[r2SCAN+rVV10] CF2 on clean Au(111), not dissociated, surface concentration 0.86E14 cm-2 (remark: the real surface's reconstruction is left out): deformation energy of the surface = 0.24 eV, deformation energy of the adsorbate = 0.04 eV, interaction energy of the deformed adsorbate and surface = -1.69 eV, nonlocal dispersion term of the adsorption energy = -0.23 eV, zero-point energy change on adsorption = 0.07 eV, highest harmonic wavenumber of the adsorbate = 1070 cm-1
[DFT-r2SCAN] Hf diffusion in bulk Cu (remark: this method missed its lab check): activation energy including any defect formation = 1.64 eV
[DFT-HSE06] wurtzite GaN (space group P63mc), Fe-N pair (Fe(Ga)–N(i)), charge +1, spin 5/2, about C1 symmetry, nucleus: Ga with 4 N at 1.90 to 2.01 Å, 3.47 Å from the atom with the most spin (remark: a state with opposed spins is lower; not HSE06's ground state; the isotropic part lacks core polarization): isotropic ⁶⁹Ga hyperfine coupling a = 20.4 MHz, axial ⁶⁹Ga hyperfine coupling b (A∥ = a + 2b) = 4.56 MHz
[rev-vdW-DF2 on r2SCAN+rVV10 geometries] amorphous GeO2, reaction Ge-O + HCl → Ge-Cl + H-O of one molecule with one Ge-O bond, at one 1.75 Å bond picked for a low transition state, with the attacked Ge bonded to 4 O, and the leaving O to 2 Ge at an angle of 119° to the bond (remark: barely checked against measurements; a learned potential made the glass; other bonds change too; probably about 0.2 eV too low, to judge by coupled cluster on molecules; the highest of 3 saddles; a higher saddle may lie on the way): transition-state energy (relative to the free gas and the empty glass) = 0.00 eV, activation barrier (from the molecule's lowest state beside the bond) = 0.44 eV
[HSE06 (partly with r2SCAN force constants) + T-matrix] wurtzite AlN (space group P63mc), B on N's site, charge +4, B relaxed off the site, like an interstitial beside a vacancy (remark: not checked against measurements; the defect's scattering is probably a little low; a charged defect's resonance can depend on the cell's size): lowest resonant phonon-scattering frequency (sharp or broad, from the scattering phase shifts) = 4.6 THz
[PBE0-D3(BJ)] gas-phase reaction [Y(OMe)3]2 → 2 Y(OMe)3 (remark: not checked against measurements): reaction entropy at 298 K and 1 bar = 195 J/(mol K)
[r2SCAN+rVV10] amorphous SiO2 surface model (OH coverage = 4.1 nm⁻²), band of the C-C stretch of CH3 bonded to C (mixed with the C-C stretch of CH2 bonded to C and Si; one mode per cell) at the reacting site after the step O-H* + O-Si(nPr)Cl2* → (O)2Si(nPr)Cl* + HCl (earlier: Si(nPr)Cl3 binds at O-H and loses Cl as HCl), in-plane cell area of 1.5 nm² (remark: one small patch, and a learned potential made the glass; the product may have lower forms): mean length of the stretching bonds = 1.523 Å, Cartesian force constant between the bond's two atoms (along the bond) = 18.4 eV/Å², share of the named motion in the band = 64 %
[r2SCAN+rVV10] shorted thin-film capacitor of wurtzite-structured Al0.67Sc0.33N(0001) with Ti-terminated TiN(111) as top and bottom electrodes, 8 cation planes thick, ordered alloy with zigzag chains of the rarer cation, rock-salt TiN strained to fit the film, single domain, with Ga in place of all the outermost cations at its top interface, polarized toward the top interface, at the interface that the polarization points away from (remark: not checked against measurements; the electrode is strained by up to 5.6%; an interface reacted): areal density of contacts from the film's Sc to the electrode's Ti = 14.5 per nm², shortest length of contacts from the film's Sc to the electrode's Ti = 2.68 Å, mean length of contacts from the film's Sc to the electrode's Ti = 3.18 Å
[HSE06 ΔSCF on r2SCAN+rVV10 geometries] bixbyite (Ia-3) In2O3 with a hydroxylated (111) face carrying bridging OH at an areal density of 3.4 nm⁻², C atom (in C2H5O; bonded to 2 H, O and C) of the adsorbed product of the step OH* + EtOH → OEt* + H2O, at a coverage of 0.56/nm² (remark: the product may have lower forms): core-level C 1s binding energy (from the vacuum level of the adsorbate-free surface, calibrated to one measured line) = 290.55 eV
[TASK on r2SCAN geometries] F-43m ZnTe with [Li_Zn] = 1.1×10²¹ cm⁻³ (6.25% of Zn sites), neutral dopants in a periodic supercell, lattice constants fixed at the undoped r2SCAN+rVV10 values, without SOC (remark: not checked against measurements): Fermi level below the valence band edge (undoped host with as many holes in jellium) = 0.257 eV
[DFT-r2SCAN] zincite (ZnO), Li-Si pair (Li(Zn)–Si(Zn)), charge +1, Cs symmetry, atom: the defect's Li, with 4 O as neighbours (remark: further local modes may be missing): single-atom (Einstein) wavenumber (stiffest axis, with all other atoms held) = 481 cm-1, single-atom (Einstein) wavenumber (middle axis, with all other atoms held) = 457 cm-1, single-atom (Einstein) wavenumber (softest axis, with all other atoms held) = 338 cm-1
[rev-vdW-DF2] reaction (Cp)* → CHCHCHCHCH* on Al-terminated NiAl(100) (remark: not checked against measurements): reaction energy (each species adsorbed separately) = 0.13 eV
[HSE06 on r2SCAN geometries] amorphous Ga-Zn mixed oxide with a molar Ga-to-Zn ratio of 1:1, O atom (bonded to 1 Ga and 2 Zn; 1.56 Å from the defect) at interstitial H (charge -1; as a hydroxyl; nearest metals Zn at 2.4 Å, Zn at 2.5 Å, Ga at 2.6 Å, Zn at 2.7 Å and Ga at 2.9 Å) (remark: such values missed their lab check; a learned potential made the glass; metals trap two of the electrons): quadrupole coupling C_Q of ¹⁷O = -3.03 MHz
[rev-vdW-DF2//r2SCAN+rVV10] hydroxylated Al2O3(0001) of the α phase, with 15.3 bridging OH groups per nm², reaction O-H* + Sn(iPr)(NMe2)3 → O-Sn(iPr)(NMe2)2* + HNMe2 (first ligand exchange), in-plane supercell area of 1.37 nm² (remark: not checked against measurements): adsorption energy before reaction (negative if bound) = -1.19 eV, reaction energy (from the separated reactants to the separated products) = -1.12 eV, reaction energy (from the separated reactants to the separated products, at the best site found) = -1.30 eV, reaction energy (from the separated reactants to the adsorbed products, before desorption) = -0.60 eV
[r2SCAN+rVV10] β-Si3N4(0001) with 6.0 NH2 and 6.0 NH per nm², band of the symmetric N-H stretch of hydrogen-bonded NH2 bonded to Si (one mode per cell) at the reacting site after the step N-H* + Si(nPr)(OMe)3 → N-Si(nPr)(OMe)2* + MeOH, 1.5 nm² cell (remark: not checked against measurements; the product may have lower forms): infrared intensity (per cell, field normal to the surface) = 16 km/mol
[harmonic transition-state theory on RPBE//rev-vdW-DF2] elementary step cyclo[C(CH3)(O)CHCHCHCH]* → (MeCp)* + O* on (100)-oriented Rh: log10 of the forward rate constant in s⁻¹ (200 °C) = 6.2, log10 of the forward rate constant in s⁻¹ (300 °C) = 7.5, log10 of the forward rate constant in s⁻¹ (400 °C) = 8.4, log10 of the backward rate constant in s⁻¹ (300 °C, per site at unit coverages) = 0.2